Calculated properties

Compound, System, Method, Remark, Result
adsorbed Nb4 cluster on otherwise adsorbate-free wurtzite ZnO(10-10), "most stable cluster geometry obtained, surface reaction not included", rev-vdW-DF2, the same calculation in r2SCAN+rVV10 missed its lab check; rests on an intact structure that is metastable against reacting with the surface; the program warned about an electronic state; the flat form isn't level, cluster binding energy per atom with respect to atoms in vacuum (> 0 if bound) 5.46 eV
adsorbed 4-atom Ni cluster on hydroxylated monoclinic-phase HfO2(-111) carrying 2.3 terminal and 2.3 bridging OH per nm², "most stable cluster geometry obtained, surface reaction not included", rev-vdW-DF2, the same calculation in r2SCAN+rVV10 missed its lab check; the program warned about an electronic state, cluster binding energy per atom with respect to atoms in vacuum (> 0 if bound) 3.22 eV
"a 4-atom Sb cluster on bare Ge(100), with buckled dimers (p(2×2))", "lowest form found, unreacted with the surface", DFT (PBEsol), the same calculation in r2SCAN+rVV10 missed its lab check, cluster binding energy per atom with respect to atoms in vacuum (> 0 if bound) 3.43 eV; dissociation energy into adsorbed 2-atom and 2-atom clusters -0.16 eV
"a 5-atom Nb cluster on TiN(111), with a full layer of O in the places of the next N", "lowest form found, unreacted with the surface", DFT (PBEsol), "the same calculation in r2SCAN+rVV10 missed its lab check; a larger cell may hold a lower, longer shape; the program warned about an electronic state; an idealized termination", cluster binding energy per atom with respect to atoms in vacuum (> 0 if bound) 5.83 eV